DFT results

clean (0001) surface of ruthenium, surface Ru atom (bonded to 9 Ru, and to Hf of the adsorbate; level with the adsorbate-free surface's top heavy atom) beside intact adsorbed HfCl4, 0.99 nm⁻² coverage by r2SCAN+rVV10 => shortest Ru-Ru bond distance 2.57 angstrom, maximum Ru–Ru bond length 2.82 angstrom, interatomic distance of the Ru-Hf bond (substrate to adsorbate) 2.54 angstrom